First-principles data

Calculations on a freestanding NW (wire axis ∥ [10-10], D = 0.97 nm) of hexagonal WC (tungsten monocarbide) in P-6m2 (36-atom W18C18 repeat unit) with PBEsol on rescaled r2SCAN geometries (remark: functionals differ widely on its moments) yield a maximum magnetic moment per atomic site of 0.00 Bohr magnetons. Calculations on a freestanding NW (wire axis ∥ [100], D = 1.06 nm) of tetragonal intermetallic Os2Al3 in I4/mmm (20-atom Al12Os8 repeat unit) with RPBE on rescaled r2SCAN geometries (remark: functionals differ widely on its moments) yield a maximum magnetic moment per atomic site of 0.55 Bohr magnetons, a min. on-site moment μ_min (negative if antiparallel to μ_max) of -0.01 Bohr magnetons and a summed site magnetic moments Σm_i per 20-atom cell of 0.94 Bohr magnetons. With DFT-PBEsol, we obtain for (0001) cleavage through a layer of interstitial He in hexagonal Co (cobalt metal) in P63/mmc (helium sheet concentration 4.78/nm², equivalent to 1 in every 4 primitive planar cells, neutral supercell, split at an interlayer distance of 1.98 Å) a largest site magnetic moment with the two halves pulled rigidly apart by 0.25 Å of 1.76 Bohr magnetons, a largest site magnetic moment with the two halves pulled rigidly apart by 0.45 Å of 1.80 Bohr magnetons, a largest site magnetic moment with the two halves pulled rigidly apart by 0.52 Å of 1.81 Bohr magnetons, a largest site magnetic moment with the two halves pulled rigidly apart by 0.65 Å of 1.82 Bohr magnetons, a largest site magnetic moment with the two halves pulled rigidly apart by 0.9 Å of 1.84 Bohr magnetons and a largest site magnetic moment with the two halves pulled rigidly apart by 1.4 Å of 1.84 Bohr magnetons. Calculations on a self-supporting film (orientation (10-10), thickness 0.51 nm) of hexagonal Ti (titanium) in P63/mmc (4-atomic-layer slab, Ti-terminated on both sides with an unrelaxed first interlayer spacing of 0.85 Å) with DFT (r2SCAN) (remark: a lower magnetic state may have been missed; magnetic here, unlike the bulk, perhaps spuriously; functionals differ widely on its moments) yield a maximum magnetic moment per atomic site of 0.96 Bohr magnetons, a min. on-site moment μ_min (negative if antiparallel to μ_max) of 0.03 Bohr magnetons and a summed site magnetic moments Σm_i per 4-atom cell of 1.98 Bohr magnetons.